Simulation summary

Sn6Te2Se3 (space group C2, #5) by DFT (PBEsol) (remark: doubtful: the cell and its end members may not have kept one structure) → E_mix (ref. Sn6Se5 and Sn6Te5, both C2/m) 4.015 meV per atom